DFT results

| formula | case | functional | remark | ⁹¹Zr quadrupole coupling constant CQ [MHz] | ∫(ρ↑ − ρ↓) dV over the atom's Voronoi cell [electrons] |
|---|---|---|---|---|---|
| monoclinic zirconia | Cd dopant on a Zr site, charge -1, spin 1/2, about C1 symmetry, nucleus: Zr with 7 O at 1.99 to 2.32 Å, 4.71 Å from the atom with the most spin | PBEsol on HSE06 geometries | this charge is never the stable one | -18.4 | 0.003 |